Computed values

| Compound | System | Theory | Remark | Energy difference between the two domains (absolute value) [eV] |
|---|---|---|---|---|
| substitutional La_Hf defect at the (100) 180° domain wall of Pca2_1 HfO₂ | with the tetragonal pattern kept and the polar layers in register, charge -1, defect at (0, 0, 0) of the non-polar parent's cell, one defect per 51 Å² of wall | r2SCAN on r2SCAN+rVV10 geometries | not checked against measurements; uncorrected for its images' field, which can attract the wall | 0.008 |